First-principles data

intermetallic In2AgSn2 (P-3m1, No. 164) by r2SCAN → ρλ along the c-axis 11.12 10⁻¹⁶ Ω m²
intermetallic La2RuLi3 (R-3m, No. 166), on the lattice of La2RuZn3 by r2SCAN → ρλ along the c-axis 19.34 10⁻¹⁶ Ω m²
TiZrGe (P4/nmm) by PBEsol → ρλ along the c-axis 18.04 10⁻¹⁶ Ω m², Poisson's ratio (Hill) 0.345
ScTiN (scandium titanium nitride) (P-6m2, No. 187), on the lattice of ScZrN by r2SCAN → ρλ along the c-axis 42.61 10⁻¹⁶ Ω m²
Ta2V3Mo (R-3m) by r2SCAN → ρλ along the c-axis 20.49 10⁻¹⁶ Ω m²
intermetallic Mg4AuAl (I422, No. 97) by r2SCAN → ρλ along the c-axis 12.69 10⁻¹⁶ Ω m²
La2Ni2I (lanthanum nickel iodide) (P-6m2, No. 187) by PBEsol → ρλ along the c-axis 49.28 10⁻¹⁶ Ω m²
intermetallic CaYTiPt2 (I-4m2, No. 119), on the lattice of CaScTiPt2 by r2SCAN → ρλ along the c-axis 16.89 10⁻¹⁶ Ω m²
VTiSi (vanadium titanium silicide) (P4/nmm, No. 129) by r2SCAN → ρλ along the c-axis 19.50 10⁻¹⁶ Ω m²
intermetallic HfRhPtGa (I-4m2, No. 119) by PBEsol → ρλ along the c-axis 29.05 10⁻¹⁶ Ω m², Poisson's ratio (Hill) 0.373
intermetallic CaScPt2Ga2 (P-3m1, No. 164) by r2SCAN → ρλ along the c-axis 19.63 10⁻¹⁶ Ω m²
BaPtZn2Ge (barium platinum zinc germanide) (I4mm, No. 107) by r2SCAN → ρλ along the c-axis 18.49 10⁻¹⁶ Ω m²
Co2HfSi2 (cobalt hafnium silicide) (I4/mmm, No. 139) by PBEsol → ρλ along the c-axis 8.105 10⁻¹⁶ Ω m²
Hf3N2 (R3m) by PBEsol → ρλ along the c-axis 13.20 10⁻¹⁶ Ω m²
LuGeS (P4/nmm, No. 129) by r2SCAN → ρλ along the c-axis 132.4 10⁻¹⁶ Ω m²
Zr2PtPdAl2 (P-6m2), on the lattice of Zr2PtPdGa2 by PBEsol → ρλ along the c-axis 4.998 10⁻¹⁶ Ω m²
SrAuGa3 (I4mm), on the lattice of SrNiGa3 by PBEsol → ρλ along the c-axis 16.14 10⁻¹⁶ Ω m²
intermetallic AuIn2 (P4/mmm, No. 123) by r2SCAN → ρλ along the c-axis 13.62 10⁻¹⁶ Ω m²
intermetallic MgAgZn2 (P4/mmm, No. 123) by PBEsol → ρλ along the c-axis 8.624 10⁻¹⁶ Ω m²
Cu2Ga2Ge (copper gallium germanide) (P-3m1, No. 164), on the lattice of Rh2Ga2Ge by r2SCAN → ρλ along the c-axis 9.264 10⁻¹⁶ Ω m²
MoV2C2 (molybdenum vanadium carbide) (R-3m, No. 166) by r2SCAN → ρλ along the c-axis 6.466 10⁻¹⁶ Ω m²
AuIn2Ag2Sb (gold indium silver antimonide) (R-3m, No. 166) by PBEsol → ρλ along the c-axis 14.30 10⁻¹⁶ Ω m²
PdPtGe (palladium platinum germanide) (P63mc, No. 186) by r2SCAN → ρλ along the c-axis 11.76 10⁻¹⁶ Ω m²
HfWGe2Si2 (P4mm), on the lattice of NbWGe2Si2 by PBEsol → ρλ along the c-axis 21.63 10⁻¹⁶ Ω m²